{"compound": "scandium-doped GaP (F-43m) with a dopant concentration of 7.7×10²⁰ atoms/cm³ (3.12% of the gallium replaced)", "system": "periodic array of neutral dopants, at the undoped r2SCAN lattice, no spin-orbit coupling", "method": "r²SCAN", "remark": "not checked against measurements", "mean energy of the Sc d level in the conduction band relative to the VBM [eV]": 2.31, "lower edge of the Sc d level in the conduction band relative to the VBM [eV]": 1.84, "Sc d-level top in the CB (relative to VBM) [eV]": 3.25, "Sc d-level filling in the conduction band [%]": 0.0, "fraction of the conduction-band Sc d level localized on Sc [%]": 43}
{"compound": "R3m InGaZnO4 with Sc substituted for 6.25% of the Zn atoms (7.7×10²⁰ cm⁻³)", "system": "crystal with Ga and Zn in separate layers, periodic array of neutral dopants, at the undoped r2SCAN lattice, no spin-orbit coupling", "method": "r²SCAN", "remark": "not checked against measurements", "mean energy of the Sc d level in the conduction band relative to the VBM [eV]": 5.29, "lower edge of the Sc d level in the conduction band relative to the VBM [eV]": 5.20, "Sc d-level top in the CB (relative to VBM) [eV]": 5.44, "Sc d-level filling in the conduction band [%]": 0.0, "fraction of the conduction-band Sc d level localized on Sc [%]": 50}